{"formula": "tetragonal CrNi6Cu", "sg": "P4/mmm, tetragonal", "xc": "r2SCAN", "net spin moment [Bohr magnetons per atom]": 0.00}
{"formula": "orthorhombic La6SnS4", "sg": "Cmcm, orthorhombic", "xc": "r²SCAN+rVV10", "net spin moment [Bohr magnetons per atom]": 0.10}
{"formula": "tetragonal CrRh2Au", "sg": "P4/mmm, tetragonal", "xc": "r2SCAN", "net spin moment [Bohr magnetons per atom]": 0.00}
{"formula": "orthorhombic V2CrPd6", "sg": "Fmmm, orthorhombic", "xc": "r2SCAN", "net spin moment [Bohr magnetons per atom]": 0.00}
{"formula": "cubic VCrRuAl", "sg": "F-43m, cubic", "xc": "r2SCAN", "net spin moment [Bohr magnetons per atom]": 0.50}
{"formula": "orthorhombic Gd(SeO3)Br", "sg": "Pnma, orthorhombic", "xc": "r2SCAN", "net spin moment [Bohr magnetons per atom]": 0.00}
{"formula": "tetragonal Ti3Rh2Pt", "sg": "P4/mmm, tetragonal", "xc": "r2SCAN", "net spin moment [Bohr magnetons per atom]": 0.00}
{"formula": "monoclinic Fe2Ti2O7", "sg": "C2/m, monoclinic", "xc": "r²SCAN+U", "net spin moment [Bohr magnetons per atom]": 0.00}
{"formula": "Fe5Rh4Pt", "sg": "P4/mmm", "xc": "r2SCAN", "net spin moment [Bohr magnetons per atom]": 0.00}
{"formula": "monoclinic LiZnF4", "sg": "P21/c, monoclinic", "xc": "r2SCAN", "net spin moment [Bohr magnetons per atom]": 0.17}
{"formula": "CsAgLaBr6", "sg": "C2", "xc": "r²SCAN+rVV10", "net spin moment [Bohr magnetons per atom]": 0.00}
{"formula": "tetragonal Rb2CuCl2F2", "sg": "I4/mmm, tetragonal", "xc": "r²SCAN+U", "net spin moment [Bohr magnetons per atom]": 0.00}